Relaxed structures from a DFT study of the reaction As-As + HF → As-F + H-As of one molecule with one As-As bond in amorphous As2Se3

They can include metastable forms, forms that only their symmetry keeps from distorting, and reference structures, such as a clean host or a free molecule. Many lattices were held, and may come from another functional. Learned potentials proposed many of the starting structures, and made any amorphous part.

A cell of the film with the gas or its products, at a minimum along the reaction's path (42 As, 1 F, 1 H and 63 Se atoms), relaxed in r2SCAN+rVV10:
107
Lattice="14.5359 -0.3876 0.4641 -0.3827 14.5631 0.4318 0.491 0.4593 14.5734" pbc="T T T"
As 2.849 -0.044 0.337
As 1.425 10.418 0.519
Se 1.516 1.963 0.616
As 7.387 1.268 1.037
Se 8.942 13.012 1.083
Se 1.6 8.103 1.186
As 6.647 12.142 1.247
Se 11.576 6.831 1.474
Se 5.982 3.033 1.904
As 5.972 8.674 1.937
As 13.097 5.091 2.225
As 12.876 8.731 2.302
Se 2.793 11.279 2.331
As 9.356 3.859 2.37
Se 7.787 7.136 2.474
Se 11.024 10.332 2.502
Se 5.836 13.985 2.558
Se 2.044 5.065 2.681
As 4.377 5.66 2.663
As 2.312 2.615 2.774
As 12.757 12.076 2.792
Se 8.865 1.544 2.924
Se 11.607 3.46 3.22
Se 6.614 10.667 3.181
Se 4.298 7.942 3.516
Se 11.671 14.004 3.67
Se 0.219 2.379 3.927
As 1.145 11.147 4.085
Se 13.452 8.161 4.561
As 7.052 6.542 4.693
Se 1.125 13.493 4.725
Se 8.774 4.925 5.198
As 11.457 6.972 5.261
Se 9.137 11.697 5.442
As 1.171 3.897 5.574
Se 8.2 8.452 5.65
Se 2.586 10.241 5.81
Se 12.576 4.94 5.974
Se 10.194 0.172 6.09
Se 3.018 2.381 6.133
As 4.631 12.798 6.051
As 12.092 13.991 6.063
As 11.385 11.615 6.33
Se 6.564 14.259 6.293
Se 1.069 6.977 6.653
Se 4.447 6.02 6.897
Se 10.232 2.325 6.99
Se 5.841 10.987 7.069
As 1.068 13.44 7.122
As 7.791 12.452 7.32
Se 8.289 5.226 7.474
Se 11.206 7.831 7.517
Se 13.783 9.671 7.624
As 1.405 11.067 7.715
As 8.811 7.6 7.793
Se 3.338 13.682 7.92
Se 14.375 3.071 7.977
Se 5.545 2.273 8.146
As 13.661 5.393 8.08
As 3.257 3.062 8.429
As 2.619 6.554 8.401
As 5.736 7.422 8.39
Se 11.024 12.015 8.665
Se 3.702 8.731 8.853
Se 1.792 1.288 9.442
As 10.469 1.906 9.361
As 12.4 10.21 9.516
Se 11.379 4.138 9.639
Se 7.613 9.961 9.766
Se 5.707 5.632 10.009
Se 6.791 14.105 10.008
As 6.471 1.74 10.303
Se 8.554 2.991 10.358
Se 0.377 4.891 10.695
Se 14.144 11.494 10.699
As 1.586 9.25 11.024
As 1.112 2.677 11.366
As 6.137 10.968 11.388
Se 8.99 6.803 11.472
As 3.977 1.011 11.599
As 9.057 9.207 11.605
Se 3.392 3.403 11.677
Se 2.5 11.451 11.669
As 12.55 4.352 11.79
Se 12.954 13.147 11.838
Se 9.548 12.808 11.865
As 6.663 6.488 12.053
Se 3.055 7.735 12.125
As 7.177 13.127 12.153
Se 12.292 2.101 12.543
Se 6.955 4.217 12.824
Se 7.211 9.66 13.115
Se 14.403 8.506 13.21
Se 1.734 14.583 13.3
Se 5.345 0.975 13.636
Se 3.783 11.028 13.555
As 1.349 7.341 13.813
As 12.589 11.901 13.881
As 10.052 11.849 14.019
As 5.175 4.129 14.478
Se 10.222 4.165 14.571
F 9.731 8.723 14.55
H 9.772 9.678 14.56
Se 13.904 4.294 14.741
As 12.104 2.688 14.925
Se 5.093 6.568 14.874
Se 13.166 13.75 15.273

A cell of the film with the gas or its products, at a minimum along the reaction's path (42 As, 1 F, 1 H and 63 Se atoms), relaxed in r2SCAN+rVV10:
107
Lattice="14.5359 -0.3876 0.4641 -0.3827 14.5631 0.4318 0.491 0.4593 14.5734" pbc="T T T"
As 2.778 0.066 0.396
As 1.347 10.49 0.499
Se 1.489 2.117 0.567
As 7.375 1.318 1.036
Se 8.949 13.083 1.141
Se 1.595 8.194 1.215
As 6.664 12.221 1.295
Se 11.392 6.937 1.674
Se 5.993 3.12 1.881
As 5.908 8.806 1.937
As 13.05 5.17 2.167
As 9.326 3.918 2.332
Se 2.715 11.387 2.307
Se 7.746 7.254 2.363
As 12.813 8.814 2.373
Se 10.996 10.424 2.591
Se 5.802 14.068 2.574
As 2.281 2.74 2.731
Se 1.984 5.184 2.707
As 4.323 5.743 2.651
Se 8.852 1.616 2.924
As 12.748 12.167 2.852
Se 11.595 3.53 3.163
Se 6.572 10.745 3.235
Se 4.286 8.013 3.538
Se 11.636 14.055 3.764
Se 0.211 2.425 3.9
As 1.093 11.182 4.081
As 7.062 6.589 4.596
Se 13.416 8.223 4.617
Se 1.076 13.507 4.787
Se 8.787 4.979 5.141
As 11.414 7.022 5.3
Se 9.134 11.672 5.534
As 1.199 3.837 5.613
Se 8.188 8.493 5.576
Se 2.519 10.223 5.795
Se 12.524 4.966 5.947
Se 10.127 0.131 6.144
As 4.587 12.75 6.068
Se 2.942 2.219 6.181
As 12.047 14.013 6.156
Se 6.533 14.191 6.325
As 11.383 11.619 6.426
Se 1.021 6.948 6.621
Se 4.406 5.934 6.844
Se 10.109 2.31 6.981
Se 5.793 10.931 7.07
As 1.023 13.4 7.182
Se 8.203 5.268 7.397
As 7.733 12.391 7.395
Se 11.134 7.834 7.566
As 8.728 7.648 7.744
Se 13.741 9.598 7.736
As 1.373 11.021 7.736
Se 14.3 3.035 7.938
Se 3.302 13.588 7.972
As 13.622 5.369 8.053
Se 5.503 2.149 8.195
As 2.579 6.488 8.349
As 5.689 7.371 8.308
As 3.223 2.964 8.459
Se 3.652 8.664 8.787
Se 11.003 11.994 8.76
As 10.421 1.885 9.337
Se 1.72 1.242 9.483
Se 11.33 4.122 9.581
As 12.387 10.194 9.632
Se 5.723 5.606 9.95
Se 7.418 9.898 9.883
Se 6.73 13.991 10.13
As 6.439 1.661 10.359
Se 8.511 2.933 10.372
Se 0.347 4.875 10.655
Se 14.152 11.472 10.786
As 1.665 9.27 11.014
As 1.068 2.669 11.381
Se 9.026 6.768 11.356
As 9.144 9.181 11.464
Se 2.686 11.448 11.592
As 3.931 0.981 11.65
Se 3.357 3.38 11.672
As 12.509 4.37 11.717
As 6.215 10.869 11.755
Se 12.955 13.123 11.921
As 6.691 6.535 11.956
Se 9.599 12.774 11.967
Se 3.099 7.73 12.133
As 7.245 13.112 12.293
Se 12.249 2.137 12.515
Se 6.952 4.289 12.807
Se 14.513 8.649 13.247
Se 7.57 9.567 13.279
Se 1.687 14.581 13.372
F 11.173 8.853 13.52
Se 3.769 11.021 13.596
Se 5.294 0.986 13.68
As 1.393 7.414 13.84
As 12.586 11.916 13.992
H 11.495 8.263 14.199
As 10.038 11.797 14.153
As 5.171 4.206 14.461
Se 10.177 4.2 14.53
Se 13.844 4.433 14.668
As 12.09 2.766 14.885
Se 5.045 6.638 14.86
Se 13.12 13.826 15.335

A cell of the film with the gas or its products, at a minimum along the reaction's path (42 As, 1 F, 1 H and 63 Se atoms), relaxed in r2SCAN+rVV10:
107
Lattice="14.5359 -0.3876 0.4641 -0.3827 14.5631 0.4318 0.491 0.4593 14.5734" pbc="T T T"
As 1.185 10.218 0.508
Se 1.381 1.883 0.619
As 2.272 14.42 0.681
Se 1.533 7.911 1.101
As 7.201 1.157 1.163
Se 8.505 12.978 1.398
As 6.238 12.123 1.476
Se 11.313 6.73 1.569
Se 5.933 3.065 1.939
As 5.697 8.707 2.055
As 12.935 5.041 2.235
As 12.691 8.625 2.245
Se 2.696 11.13 2.175
As 9.267 3.724 2.329
Se 7.612 7.237 2.413
Se 1.939 4.935 2.607
As 4.257 5.577 2.658
Se 10.924 10.235 2.684
Se 5.425 14.045 2.702
As 2.224 2.491 2.769
As 12.788 11.815 2.874
Se 8.735 1.462 3.013
Se 11.519 3.332 3.188
Se 6.288 10.637 3.402
Se 4.085 7.806 3.604
Se 11.728 13.768 3.754
Se 0.181 2.284 4.025
As 1.232 11.124 4.087
Se 13.487 8.089 4.46
Se 1.448 13.484 4.553
As 7.069 6.552 4.674
Se 8.805 4.932 5.136
As 11.494 6.947 5.247
As 1.163 3.927 5.529
Se 9.038 11.707 5.502
Se 8.214 8.462 5.63
Se 2.743 10.236 5.783
Se 12.614 4.912 5.943
Se 10.305 0.095 6.081
Se 3.109 2.518 6.069
As 4.739 12.798 6.113
As 12.127 13.706 6.159
As 11.258 11.346 6.351
Se 6.659 14.27 6.371
Se 1.093 7.057 6.619
Se 4.526 5.986 6.899
As 1.209 13.493 6.947
Se 10.548 2.254 6.959
Se 5.865 11.049 7.335
Se 8.344 5.24 7.417
Se 11.279 7.853 7.463
Se 13.86 9.918 7.531
As 7.842 12.484 7.463
As 1.545 11.138 7.636
As 8.889 7.608 7.757
Se 3.402 13.825 7.861
Se 14.492 3.155 8.027
As 13.681 5.438 8.034
Se 5.607 2.265 8.134
As 2.652 6.555 8.344
As 3.35 3.153 8.379
As 5.81 7.405 8.382
Se 10.712 11.41 8.701
Se 3.754 8.703 8.818
As 10.615 1.87 9.35
Se 1.843 1.397 9.362
Se 11.372 4.151 9.63
As 12.798 10.57 9.593
Se 7.518 9.916 9.937
Se 5.812 5.604 9.984
Se 13.945 12.684 10.038
Se 6.448 13.925 10.158
As 6.466 1.684 10.308
Se 8.602 2.848 10.303
Se 0.36 5.006 10.688
As 1.603 9.017 10.874
As 1.113 2.777 11.293
Se 2.316 11.309 11.452
As 3.948 1.093 11.553
Se 9.02 6.807 11.637
As 5.955 10.767 11.568
Se 3.389 3.489 11.663
As 12.536 4.4 11.791
As 9.002 9.219 11.762
Se 3.192 7.701 12.046
Se 12.786 13.105 12.041
As 6.67 6.432 12.085
Se 9.225 12.772 12.084
As 6.862 13.004 12.332
Se 12.374 2.118 12.472
Se 6.931 4.154 12.838
Se 14.442 8.203 13.08
Se 1.611 14.676 13.135
Se 7.141 9.536 13.292
Se 3.461 11.042 13.454
Se 5.199 0.936 13.67
As 1.475 7.128 13.682
As 13.957 11.806 13.717
F 12.648 10.632 14.069
As 10.093 12.166 14.275
Se 10.141 3.911 14.529
As 5.137 4.082 14.486
H 9.196 10.948 14.479
Se 13.834 4.282 14.746
As 12.12 2.58 14.871
Se 5.024 6.522 14.867
Se 13.388 13.509 15.365

A cell of the film after the reaction (42 As, 1 F, 1 H and 63 Se atoms), relaxed in r2SCAN+rVV10:
107
Lattice="14.5359 -0.3876 0.4641 -0.3827 14.5631 0.4318 0.491 0.4593 14.5734" pbc="T T T"
As 1.192 10.215 0.509
Se 1.375 1.815 0.595
As 2.302 14.376 0.63
As 7.172 1.136 1.135
Se 1.484 7.891 1.079
Se 8.383 12.908 1.357
As 6.121 12.086 1.507
Se 11.282 6.704 1.56
Se 5.939 3.065 1.923
As 5.624 8.7 2.091
As 12.914 5.02 2.226
As 12.67 8.603 2.209
Se 2.715 11.089 2.179
As 9.256 3.688 2.301
Se 7.558 7.249 2.418
Se 1.906 4.884 2.544
As 4.215 5.549 2.649
As 2.219 2.447 2.735
Se 10.918 10.231 2.666
Se 5.359 14.061 2.686
As 12.799 11.78 2.877
Se 8.736 1.418 2.966
Se 11.505 3.303 3.173
Se 6.212 10.62 3.454
Se 4.012 7.76 3.619
Se 11.751 13.759 3.716
Se 0.194 2.232 4.023
As 1.244 11.09 4.089
Se 13.478 8.089 4.427
Se 1.431 13.459 4.53
As 7.053 6.563 4.684
Se 8.784 4.929 5.109
As 11.496 6.942 5.229
As 1.168 3.917 5.485
Se 9.056 11.707 5.468
Se 8.231 8.462 5.623
Se 2.758 10.233 5.794
Se 12.627 4.909 5.916
Se 10.309 0.11 6.044
Se 3.156 2.565 6.026
As 4.745 12.774 6.082
As 12.132 13.718 6.125
As 11.274 11.355 6.327
Se 6.666 14.254 6.304
Se 1.13 7.035 6.569
Se 10.544 2.261 6.944
Se 4.556 6.012 6.918
As 1.215 13.501 6.924
Se 5.879 11.054 7.338
Se 8.36 5.234 7.397
Se 11.294 7.848 7.447
As 7.857 12.493 7.423
Se 13.885 9.886 7.549
As 1.557 11.153 7.639
As 8.904 7.601 7.746
Se 3.416 13.837 7.817
Se 14.515 3.152 7.998
As 13.712 5.437 7.997
Se 5.638 2.294 8.105
As 3.376 3.173 8.346
As 2.661 6.572 8.331
As 5.82 7.455 8.396
Se 10.723 11.433 8.672
Se 3.747 8.73 8.819
Se 1.875 1.402 9.31
As 10.6 1.893 9.344
Se 11.403 4.162 9.611
As 12.792 10.571 9.582
Se 5.847 5.661 9.999
Se 7.539 9.929 9.959
Se 13.975 12.665 10.026
Se 6.586 14.001 10.11
As 6.496 1.731 10.284
Se 8.614 2.927 10.283
Se 0.38 4.994 10.672
As 1.587 9.03 10.853
As 1.131 2.76 11.252
As 3.974 1.088 11.511
Se 2.314 11.31 11.463
Se 3.401 3.477 11.637
As 5.984 10.837 11.56
Se 9.038 6.873 11.723
As 12.557 4.393 11.778
As 9.022 9.286 11.809
Se 3.158 7.696 12.025
Se 12.84 13.118 12.034
As 6.68 6.491 12.11
Se 9.299 12.792 12.106
As 6.936 13.061 12.288
Se 12.389 2.11 12.447
Se 6.938 4.203 12.835
Se 14.399 8.194 13.034
Se 1.645 14.642 13.081
Se 7.155 9.656 13.328
Se 3.47 11.007 13.453
Se 5.218 0.937 13.63
As 1.428 7.126 13.65
As 13.931 11.725 13.686
F 12.534 10.646 14.01
As 9.78 11.83 14.321
H 11.059 12.659 14.426
Se 10.144 3.888 14.501
As 5.141 4.099 14.474
Se 13.834 4.26 14.742
As 12.121 2.557 14.847
Se 5.008 6.531 14.868
Se 13.458 13.447 15.349

A cell of the film after the gas was taken out (42 As and 63 Se atoms), relaxed in r2SCAN+rVV10:
105
Lattice="14.5359 -0.3876 0.4641 -0.3827 14.5631 0.4318 0.491 0.4593 14.5734" pbc="T T T"
As 2.787 -0.002 0.368
As 1.39 10.45 0.485
Se 1.483 2.029 0.592
As 7.401 1.27 1.034
Se 8.937 12.949 1.102
Se 1.615 8.143 1.161
As 6.631 12.148 1.28
Se 11.554 6.95 1.413
Se 6.016 3.058 1.897
As 5.876 8.733 1.951
As 13.075 5.186 2.129
As 9.348 3.893 2.315
As 12.891 8.793 2.304
Se 2.761 11.315 2.298
Se 7.735 7.201 2.375
Se 11.058 10.377 2.589
Se 5.86 14.008 2.593
Se 1.992 5.102 2.695
As 4.328 5.67 2.661
As 2.289 2.658 2.751
As 12.785 12.141 2.793
Se 8.905 1.579 2.898
Se 11.617 3.561 3.168
Se 6.542 10.684 3.229
Se 4.254 7.937 3.55
Se 11.667 14.036 3.695
Se 0.225 2.36 3.937
As 1.134 11.162 4.076
Se 13.51 8.066 4.509
As 7.077 6.567 4.62
Se 1.154 13.498 4.74
Se 8.784 4.934 5.14
As 11.488 6.934 5.222
Se 9.123 11.704 5.462
As 1.185 3.856 5.594
Se 8.23 8.471 5.575
Se 2.578 10.222 5.787
Se 12.596 4.908 5.955
Se 10.177 0.152 6.095
As 4.633 12.757 6.095
As 12.082 13.987 6.088
Se 3.021 2.332 6.156
As 11.377 11.605 6.336
Se 6.556 14.233 6.345
Se 1.076 6.942 6.669
Se 4.475 5.983 6.894
Se 10.195 2.313 6.98
Se 5.848 10.961 7.141
As 1.065 13.411 7.136
Se 8.259 5.253 7.405
As 7.797 12.436 7.365
Se 11.214 7.81 7.471
Se 13.777 9.655 7.591
As 8.819 7.62 7.726
As 1.398 11.031 7.699
Se 14.355 3.028 7.969
Se 3.329 13.643 7.952
As 13.658 5.355 8.077
Se 5.547 2.226 8.184
As 3.263 3.027 8.449
As 2.642 6.514 8.4
As 5.75 7.43 8.354
Se 11.016 11.974 8.678
Se 3.699 8.704 8.825
As 10.461 1.89 9.346
Se 1.783 1.272 9.464
As 12.407 10.167 9.503
Se 11.366 4.127 9.605
Se 7.588 9.937 9.856
Se 5.773 5.644 9.98
Se 6.766 14.045 10.078
As 6.472 1.699 10.343
Se 8.55 2.962 10.36
Se 0.377 4.892 10.658
Se 14.141 11.448 10.711
As 1.62 9.273 10.996
As 1.109 2.685 11.37
Se 9.037 6.803 11.521
As 3.965 1 11.634
As 9.121 9.206 11.623
As 6.176 10.919 11.557
Se 2.58 11.467 11.602
Se 3.394 3.4 11.682
As 12.547 4.359 11.75
Se 12.935 13.092 11.849
Se 9.57 12.765 11.917
As 6.683 6.51 12.039
Se 3.07 7.742 12.106
As 7.214 13.113 12.236
Se 12.293 2.111 12.514
Se 6.94 4.235 12.809
Se 14.447 8.588 13.198
Se 7.351 9.626 13.239
Se 1.704 14.586 13.322
Se 3.775 11.047 13.543
Se 5.311 0.965 13.684
As 1.357 7.38 13.793
As 12.581 11.886 13.921
As 10.035 11.726 14.063
As 5.178 4.134 14.484
Se 10.211 4.168 14.519
Se 13.883 4.361 14.669
As 12.113 2.722 14.888
Se 5.052 6.572 14.869
Se 13.113 13.789 15.266

A cell of the film with the gas or its products, at a minimum along the reaction's path (42 As, 1 F, 1 H and 63 Se atoms), relaxed in r2SCAN+rVV10:
107
Lattice="14.5359 -0.3876 0.4641 -0.3827 14.5631 0.4318 0.491 0.4593 14.5734" pbc="T T T"
As 1.466 10.466 0.411
As 11.502 2.239 0.461
Se 1.302 1.748 0.596
As 2.314 14.326 0.824
Se 1.501 8.138 1.095
As 7.276 1.222 1.205
Se 8.757 12.999 1.34
As 6.451 12.178 1.447
Se 11.352 6.87 1.563
Se 5.903 3.021 2.059
As 5.736 8.668 2.088
Se 2.944 11.177 2.239
As 12.924 5.153 2.272
As 12.721 8.767 2.272
Se 1.866 4.967 2.442
Se 10.875 10.349 2.446
As 9.212 3.866 2.465
Se 7.575 7.127 2.542
As 2.127 2.523 2.697
As 4.191 5.581 2.679
As 12.662 12.028 2.727
Se 5.572 14.049 2.7
Se 8.796 1.552 3.057
Se 11.477 3.509 3.301
Se 6.483 10.624 3.345
Se 4.055 7.818 3.62
Se 11.655 13.951 3.698
Se 0.106 2.316 3.983
As 1.295 11.043 3.988
Se 1.102 13.409 4.546
Se 13.335 8.35 4.564
As 6.952 6.543 4.803
As 11.36 7.172 5.323
Se 8.732 5.011 5.378
As 1.125 3.96 5.463
Se 9.271 11.555 5.633
Se 8.034 8.524 5.674
Se 2.744 10.275 5.777
Se 12.48 5.118 5.994
As 4.849 12.666 6.024
Se 10.317 0.208 6.077
Se 3.047 2.55 6.063
As 12.185 13.93 6.064
Se 6.76 14.166 6.105
Se 1.131 7.047 6.425
As 11.53 11.551 6.464
As 1.176 13.502 6.934
Se 10.523 2.34 7.001
Se 4.494 5.928 6.972
As 7.974 12.555 7.427
Se 11.153 8.115 7.54
Se 5.992 11.105 7.494
Se 8.345 5.441 7.653
As 1.61 11.194 7.666
Se 3.448 13.837 7.651
Se 14.033 9.664 7.78
As 8.76 7.862 7.854
Se 14.454 3.27 7.972
As 13.729 5.589 7.986
Se 5.508 2.292 8.14
As 2.542 6.568 8.275
As 3.194 3.043 8.419
As 5.72 7.233 8.587
Se 3.702 8.666 8.799
Se 11.295 12.114 8.785
Se 1.725 1.212 9.272
As 10.527 1.914 9.383
Se 11.395 4.138 9.698
As 12.79 10.381 9.689
Se 6.526 14.053 9.82
Se 5.423 5.44 10.164
As 7.837 10.857 10.169
As 6.39 1.663 10.283
Se 8.488 2.913 10.269
Se 0.367 4.699 10.777
Se 14.396 11.867 10.819
As 1.812 9.437 10.898
Se 8.884 6.396 11.219
Se 9.886 10.022 11.16
As 1.015 2.416 11.285
Se 6.48 9.238 11.434
Se 3.261 11.36 11.475
As 3.928 0.749 11.669
As 7.161 12.769 11.742
Se 3.267 3.107 11.782
Se 12.755 13.234 11.793
As 12.55 4.3 11.864
Se 2.86 7.635 12.042
As 6.643 6.091 12.12
Se 9.296 13.767 12.155
As 8.588 8.434 12.464
Se 12.182 2.085 12.661
Se 6.8 3.857 12.945
Se 14.611 9.173 13.146
Se 1.669 14.284 13.323
H 6.678 10.148 13.412
Se 3.955 10.814 13.608
Se 5.239 0.748 13.728
As 1.051 7.608 13.681
As 12.236 11.976 13.809
As 9.698 12.161 13.903
F 7.162 10.376 14.214
As 5.067 4.048 14.64
Se 10.1 4.159 14.669
Se 13.797 4.3 14.841
Se 5.084 6.494 14.902
Se 13.019 13.733 15.233

A cell of the film with the gas or its products, at a minimum along the reaction's path (42 As, 1 F, 1 H and 63 Se atoms), relaxed in r2SCAN+rVV10:
107
Lattice="14.5359 -0.3876 0.4641 -0.3827 14.5631 0.4318 0.491 0.4593 14.5734" pbc="T T T"
Se 1.227 1.77 0.597
F 8.998 9.133 0.787
As 2.226 14.346 0.779
Se 1.471 8.098 1.029
As 7.231 1.132 1.154
Se 11.51 7.008 1.39
As 6.47 12.075 1.446
Se 8.742 12.91 1.428
H 8.79 8.561 1.524
Se 5.856 2.939 1.996
As 5.722 8.645 1.993
As 12.897 5.189 2.21
Se 2.886 11.161 2.199
As 12.883 8.831 2.302
As 9.11 3.837 2.386
Se 1.791 4.97 2.507
Se 7.487 6.996 2.45
Se 5.509 13.952 2.632
As 2.043 2.52 2.716
As 4.126 5.538 2.668
As 12.821 12.154 2.676
Se 11.117 10.424 2.824
Se 8.775 1.51 2.981
Se 11.388 3.612 3.262
Se 6.429 10.527 3.344
Se 4.027 7.824 3.503
Se 11.725 14.022 3.661
As 1.285 11.18 4
Se 14.548 1.946 4.446
Se 13.56 8.017 4.457
Se 1.458 13.541 4.534
As 6.973 6.584 4.795
As 11.459 7.091 5.242
Se 8.738 5.036 5.341
As 1.035 3.952 5.481
Se 9.136 11.717 5.498
Se 8.085 8.58 5.587
Se 2.699 10.265 5.761
Se 10.31 0.259 5.981
Se 12.469 5.031 6.014
As 12.16 13.893 6.049
Se 2.963 2.53 6.062
As 4.77 12.74 6.138
Se 6.639 14.296 6.126
As 11.384 11.528 6.35
Se 1.05 7.029 6.535
Se 4.463 6.013 6.921
As 1.171 13.545 6.916
Se 10.522 2.352 6.993
Se 11.199 8.072 7.448
As 7.942 12.695 7.367
Se 13.912 9.8 7.548
Se 6.003 11.178 7.527
Se 8.314 5.49 7.601
As 1.512 11.202 7.61
As 8.805 7.895 7.767
Se 3.38 13.794 7.846
Se 14.374 3.205 7.994
Se 5.426 2.341 8.139
As 13.649 5.519 8.052
As 2.549 6.556 8.314
As 3.105 3.066 8.404
As 5.69 7.349 8.539
Se 11.109 12.016 8.697
Se 3.639 8.702 8.795
Se 1.651 1.241 9.313
As 10.452 1.936 9.386
As 12.659 10.297 9.529
Se 11.273 4.183 9.699
Se 6.427 14.082 9.813
Se 5.454 5.492 10.056
As 7.897 10.955 10.125
Se 8.41 2.96 10.222
As 6.314 1.696 10.273
Se 0.278 4.773 10.739
Se 14.176 11.795 10.771
As 1.687 9.453 10.871
Se 6.333 9.421 11.197
As 0.943 2.503 11.298
Se 8.757 6.609 11.44
Se 9.795 10.074 11.37
Se 3.074 11.406 11.472
As 3.837 0.835 11.631
As 7.125 12.805 11.723
Se 12.372 12.979 11.74
Se 3.203 3.205 11.751
As 12.464 4.348 11.851
Se 2.794 7.659 11.976
As 6.481 6.162 12.114
Se 9.163 13.956 12.279
Se 12.146 2.109 12.609
As 8.216 8.674 12.572
Se 6.711 3.909 12.886
Se 14.473 9.077 13.096
Se 1.569 14.365 13.273
Se 3.932 10.796 13.531
As 1.002 7.56 13.623
Se 5.152 0.784 13.694
As 11.996 11.831 13.838
As 9.479 12.193 13.896
As 4.989 3.974 14.595
Se 10.029 4.136 14.6
Se 13.726 4.319 14.781
Se 4.975 6.422 14.891
As 1.948 10.89 14.928
As 11.939 2.703 14.982
Se 12.853 13.68 15.103

A cell of the film with the gas or its products, at a minimum along the reaction's path (42 As, 1 F, 1 H and 63 Se atoms), relaxed in r2SCAN+rVV10:
107
Lattice="14.5359 -0.3876 0.4641 -0.3827 14.5631 0.4318 0.491 0.4593 14.5734" pbc="T T T"
Se 1.171 1.726 0.406
Se 4.649 5.911 0.369
As 1.225 10.292 0.639
As 7.25 0.927 1.236
Se 1.481 7.971 1.309
As 6.387 11.923 1.587
Se 8.74 12.522 1.666
Se 11.327 6.605 1.808
Se 5.953 2.839 1.95
As 5.741 8.579 1.994
As 9.324 3.558 2.209
As 12.987 4.852 2.158
Se 7.727 7.211 2.32
As 12.79 8.514 2.298
Se 1.867 4.821 2.381
Se 2.651 11.193 2.412
As 2.085 2.37 2.519
Se 10.963 10.094 2.624
As 4.209 5.385 2.67
Se 5.547 13.819 2.825
As 12.759 11.773 2.875
Se 11.579 3.073 2.979
Se 8.77 1.347 3.054
Se 6.197 10.444 3.482
Se 4.171 7.65 3.566
Se 11.721 13.765 3.654
Se 0.083 2.142 3.83
As 1.255 11.151 4.363
As 7.134 6.439 4.525
Se 13.521 8.262 4.572
Se 9.016 5.006 4.914
Se 1.63 13.473 4.917
As 11.459 7.183 5.244
As 1.081 3.761 5.332
Se 8.085 8.4 5.607
Se 12.487 5.039 5.758
Se 9.243 11.446 5.798
Se 3.014 2.349 5.92
Se 2.787 10.146 5.982
As 12.206 13.844 6.04
Se 10.335 0.015 6.212
Se 1.27 6.811 6.296
As 11.587 11.477 6.452
As 4.846 12.565 6.455
Se 6.767 14.068 6.728
Se 10.278 2.282 6.808
Se 4.667 6.043 6.87
Se 8.513 5.146 7.214
As 1.224 13.345 7.279
Se 11.196 7.971 7.518
Se 6.061 10.824 7.616
As 8.805 7.536 7.719
As 8.037 12.282 7.724
Se 14.309 3.073 7.78
As 13.735 5.427 7.772
Se 5.545 2.107 7.864
Se 14.056 9.302 7.94
As 1.58 10.947 7.88
As 3.331 3.065 8.189
As 2.663 6.399 8.174
Se 3.445 13.479 8.245
As 5.769 7.348 8.591
Se 11.531 12.046 8.754
Se 3.659 8.557 8.927
As 10.435 2.18 9.238
Se 1.802 1.399 9.281
Se 11.376 4.425 9.408
As 12.654 10.085 9.708
Se 8.489 3.399 9.992
Se 5.636 5.445 10.049
As 6.46 2.019 10.072
Se 0.401 5.056 10.467
Se 7.237 14.442 10.512
Se 8.706 10.67 10.558
As 6.369 11.316 10.93
Se 14.258 11.379 11.01
As 1.767 9.169 11.11
As 1.057 2.829 11.172
As 3.882 1.071 11.457
Se 8.853 6.843 11.515
Se 3.334 3.461 11.633
As 12.569 4.608 11.563
Se 3.035 11.217 11.739
Se 5.929 9.072 11.81
Se 12.467 12.634 11.939
Se 12.322 2.309 12.132
As 6.603 6.2 12.121
Se 2.939 7.451 12.277
As 8.194 0.523 12.363
As 8.295 9.069 12.351
F 6.573 11.943 12.609
Se 6.931 3.937 12.889
Se 1.534 14.551 12.871
Se 10.086 14.363 13.023
Se 14.539 8.77 13.3
H 7.295 13.793 13.415
Se 5.058 0.849 13.647
As 1.143 7.329 13.905
Se 3.749 10.781 13.901
As 9.646 12.216 13.998
As 12.085 11.494 14.056
Se 10.1 3.681 14.402
As 5.14 3.921 14.527
Se 13.78 4.309 14.529
As 12.182 2.491 14.59
As 2.563 14.72 15.058
Se 13.218 13.244 15.247
